Computed values

- rhombohedral Mg$_3$Si$_9$B$_{36}$C in #160, calculated at 600 K: r²SCAN lattice thermal conductivity along the a axis within a single 100 nm grain 1.9 W m-1 K-1, b-axis lattice thermal conductivity of a single 100 nm grain 1.9 W m-1 K-1, single-grain lattice thermal conductivity κ$_l$ (c axis, 100 nm grain) 1.4 W m-1 K-1
- trigonal AgZnAlF$_6$ in #163, point defect $\mathrm{In_{Zn}}$: r2SCAN with HSE06 band edges (remark: further charges may be stable) (-/+) transition level below the conduction band 1.40 eV